1. Ru(0001), with a quarter layer of O in hcp hollows (2×2), surface Ru atom (bonded to H, O and 9 Ru; 1.1 Å below the adsorbate-free surface's top heavy atom; one of 2 alike) beside reacted B2H6 (split into B2H5 (on Ru) and H (on Ru)), coverage 0.99 per nm²: RPBE ΔSCF on r²SCAN+rVV10 geometries (remark: its lab check passed, but had no case like this; other products may be lower) Ru 3d5/2 BE (vs. EF, one-point calibration to experiment) 280.07 eV, binding energy offset of the ruthenium 3d5/2 photoemission peak from the substrate's own peak 0.07 eV
2. clean RuAl(110) surface, surface Ru atom (bonded to 6 Al and 4 Ru, and to O of the adsorbate; 0.1 Å above the adsorbate-free surface's top heavy atom; one of 2 alike) beside reacted W(CO)6 (split into C4O4W (on Al and Ru) and 2 × CO (on Ru)), surface concentration Γ = 1.00 nm⁻²: RPBE ΔSCF on r²SCAN+rVV10 geometries (remark: its lab check passed, but had no case like this; its calibration, in a metal, may not carry over; other products may be lower) Ru 3d5/2 BE (vs. EF, one-point calibration to experiment) 278.69 eV